Calculated properties

Q: What does LDA give for a (112̄0) slab of SnPb₃S₃Se (R3m) (thickness t = 8.4 Å)?
A: The ionization potential is 4.68 eV.

Q: What does rVV10 give for a sheet of In₂SSeTe (Cm) (2 layers thick)?
A: The density of states within about 0.2 eV of the Fermi level is 0.164 states/eV per atom.

Q: What does HSE06 give for the Te_Sb defect in GaRbSbH (P3m1) (substitution level 1/9) (remark: doubtful: it includes the strain energy of another functional's geometry)?
A: The substitution energy is 0.35 eV.

Q: What does r2SCAN+SOC give for the neutral V_Ca defect (8-fold site) in Ga₃Ca₃Si (P1̄) (28 atoms/cell)?
A: The density of states within about 0.4 eV of the Fermi level is 0.452 states/eV per atom.

Task: estimate the r2SCAN result for the neutral Pᵢ defect in La₆AsP₂Te₃ (P1̄) (36 atoms/cell).
Answer: density of states within about 0.4 eV of the Fermi level 0.404 states/eV per atom

Q: What does HSE06 give for GdNbO₄ (gadolinium niobate) (P2/c)?
A: The largest spin moment on one atom is 6.843 μB.

Q: What does HSE06 give for a (101̄0) slab of Sn₇In₂ (P3̄1m) (thickness t = 9.8 Å)?
A: The calculated band gap is 0.00 eV.

Q: What does r2SCAN give for a sheet of TiSnPtSe6 (P312) (1 layer) (remark: doubtful: it includes the strain energy of another functional's geometry)?
A: The energy of formation is -0.65 eV per atom.

Q: What does SevenNet-0 (machine-learned potential) give for the P_Mg defect in post-perovskite magnesium metagermanate (Cmcm) (substitution level 1/6)?
A: The substitution energy is 4.08 eV.

Q: What does PBEsol give for a (001) film of Pd₄Cr (approx. thickness 8 Å, Mo instead of the outermost Cr)?
A: The mean distance to the nearest neighbour is 2.600 Å, the height between the outermost atoms is 5.907 Å and the distance from a replaced site to the nearest atom of the rest of the film is 2.553 Å.

Task: estimate the r2SCAN result for a (101̄0) slab of Rh₃La₂Ge (P6₃/mmc) (thickness t = 4.9 Å).
Answer: surface energy 1.28 J/m²

Q: What does PBEsol give for the P_Sb defect in zinc-blende gallium antimonide (F4̄3m) (substitution level 1/16) (remark: doubtful)?
A: The substitution energy is -0.25 eV.